Crystal  System  Theory  Remark  Result
ZrO₂(1̄11) (monoclinic, clean surface)  surface O atom (bonded to 2 Zr, and to Si of the adsorbate; 0.2 Å above the adsorbate-free surface's top heavy atom) beside reacted SiH2I2 (split into H2ISi (on O and Zr) and I (on Zr)), coverage 0.75 per nm²  PBEsol ΔSCF on r2SCAN+rVV10 geometries  its lab check passed, but had no case like this; other products may be lower  O 1s BE (vs. E_vac of the adsorbate-free surface, one-point calibration to experiment) 536.45 eV; O 1s binding energy shift relative to the substrate peak 1.11 eV
the reaction Ni(CH2CHCH2)(CH2CHCH)* → Ni(CH2CHCH2)* + CH2CHCH* on Ni-terminated δ-Ni2Si(100) (axes b < a < c)  -  RPBE//rev-vdW-DF2  the saddle has no imaginary mode on a rigid slab  activation energy from the adsorbed reactant 0.42 eV
an extra La atom in phosphosilicate glass with one P to eight Si  charge +2, Fermi level at mid-gap, mean over cells' lowest sites  DD-PBE0 on r2SCAN geometries  not checked against measurements; the glass is a bond-switching model  solution energy relative to a free La atom -5.81 eV
non-crystalline In–Ga–Zn oxide with [In]:[Ga]:[Zn] = 3:2:1  Ga atom (bonded to 4 O; 3.42 Å from the defect) at interstitial H (charge -1; as H on metal; nearest metals Zn at 1.8 Å, In at 1.9 Å, Ga at 2.9 Å, Zn at 3.1 Å and In at 3.1 Å)  DFT-r2SCAN  not checked against measurements; a learned potential made the glass; usually not the lowest form at this charge; without the cell's charged background, about 0.2 eV higher per unit of positive charge; with the core hole its sign may differ  initial-state Ga 1s core-level shift (CLS) from the mean Ga binding energy in the defect-free film -0.11 eV; initial-state Ga 1s core-level shift (CLS) from the same atom's binding energy in the pristine structure -0.24 eV